Simulation summary

Ge$_{3}$PtSr in I4mm | r2SCAN | ρ$_{ph}$(300 K) in the ab plane: 19.50 micro-ohm cm | phonon-induced electrical resistivity in the c direction at 300 K: 27.64 micro-ohm cm | electron-phonon coupling strength λ: 0.440 | electron mean free path λ (300 K): 8.537 nm
IrRu in P3m1 | r2SCAN | ρ$_{ph}$(300 K) in the ab plane: 7.368 micro-ohm cm | phonon-induced electrical resistivity in the c direction at 300 K: 13.40 micro-ohm cm | electron-phonon coupling strength λ: 0.545 | electron mean free path λ (300 K): 6.153 nm